Simulation summary

When Zr(NMe2)4 adsorbed on dried amorphous SiO2, with strained, exposed Si and 1.4 free OH per nm² (coverage 0.69 per nm², intact) is calculated with ωB97M-V//r2SCAN+rVV10 (remark: the same calculation in r2SCAN+rVV10 missed its lab check; one small patch, and a learned potential made the glass; the surface is metastable, as it has a lower form), the E$_{slab}$+ads − E$_{slab}$ − E$_{ads}$,free is -4.05 eV.
When a Ga atom (bonded to 4 O at 1.83 to 1.91 Å) (the higher in coupling of 2 such) in InGaZnO$_{4}$ in a low-density amorphous state at 5.24 g/cm³ (pristine, quenched model 7) is calculated with LAK on r2SCAN geometries (remark: such values missed their lab check; a learned potential made the glass), the quadrupole interaction constant C_Q of the ⁷¹Ga nucleus is 10.3 MHz.